When O on Se's site next to Ta on W's site in 2H-WSe2 [P63/mmc] (2H polytype, at the measured lattice, charge -1, Cs symmetry) is calculated with RPBE, the mean O–W distance (defect O to 2 W neighbours) is 2.087 Å.